Simulation summary

Formula & Space group & Functional & Remark & Result \\
\hline
calcium orthogermanate & P2_1/c & r2SCAN & - & maximum phonon wavenumber 869 cm-1; maximum ω_LO(Γ) 869 cm-1; first moment of the normalized phonon density of states 345 cm-1; Debye temperature from the mean lattice vibrational frequency 661 K; largest phonon band gap 196 cm-1; ZPE 64.1 meV/atom \\
Sn5Bi2S8 & P-3m1 & r²SCAN+rVV10 & has imaginary modes; may be too low, without LO-TO splitting & maximum phonon wavenumber 257 cm-1 \\
In2Ca & P6_3/mmc & r2SCAN & - & maximum phonon wavenumber 192 cm-1; first moment of the normalized phonon density of states 120 cm-1; Debye temperature from the mean lattice vibrational frequency 231 K; largest phonon band gap 0 cm-1; ZPE 22.4 meV/atom; specific heat capacity at constant volume c_V (T = 298 K) 0.269 kJ/(kg K) \\
FeCo3Se4 & Cm & r2SCAN & has imaginary modes; may be too low, without LO-TO splitting & maximum phonon wavenumber 279 cm-1 \\
Ga2CoZr6 & P-62m & r2SCAN & - & maximum phonon wavenumber 229 cm-1; first moment of the normalized phonon density of states 144 cm-1; Debye temperature from the mean lattice vibrational frequency 276 K; largest phonon band gap 0 cm-1; ZPE 26.8 meV/atom; specific heat capacity at constant volume c_V (T = 298 K) 0.288 kJ/(kg K) \\
BiLaO3 & R-3 & r2SCAN & - & maximum phonon wavenumber 604 cm-1; maximum ω_LO(Γ) 604 cm-1; first moment of the normalized phonon density of states 244 cm-1; Debye temperature from the mean lattice vibrational frequency 467 K; largest phonon band gap 0 cm-1; ZPE 45.3 meV/atom \\
bismuth manganite & C2/c & r²SCAN+U & - & maximum phonon wavenumber 606 cm-1; maximum ω_LO(Γ) 606 cm-1; first moment of the normalized phonon density of states 299 cm-1; Debye temperature from the mean lattice vibrational frequency 573 K; largest phonon band gap 0 cm-1; ZPE 55.6 meV/atom \\
Ag2NiF6 & P42/mnm & r²SCAN+U & has imaginary modes; may be too low, without LO-TO splitting & maximum phonon wavenumber 498 cm-1 \\